First-principles data

Compound; Space group; Case; Functional; Remark; Result
InScCl₆; No. 5; -; r2SCAN+D3(BJ); -; formation energy from the elements -1.94 eV/atom
BaMg₂Si₂O₇; No. 15; -1% uniaxial strain parallel to [100]; PBEsol; without LO-TO splitting; top zone-centre optical mode 1014 cm-1
SrTaO₃; No. 140; +1.5% uniaxial strain parallel to [110]; MS1; -; electronic density of states near the Fermi level (within about 0.2 eV) 0.238 states/eV per atom
MgPbSSe; R3m; +2.4% uniaxial strain along [0001]; PBEsol; -; "strain energy 3.002 meV atom⁻¹; stress along the uniaxial loading direction (positive for tension) 1.800 GPa"